We ran r2SCAN+rVV10 on the reaction O-GaEt2* + NH2 → O-GaEt(CH2CH2)* + NH3 (hydrogen abstraction by a radical; following O-H* + GaEt3 → O-GaEt2* + C2H6; the grafted Ga is bonded to one O and one OH of the surface) on SiO2(101) (α-cristobalite, 4.9 single silanols/nm²) (computational cell spanning 1.63 nm^2) and found that its ε_HOMO of the starting slab relative to the vacuum level is -6.14 eV, its position of the initial slab's lowest empty electronic state relative to E_vac is -1.47 eV and its outward dipole change Δμ per cell (TS − initial surface) is 0.32 e Å.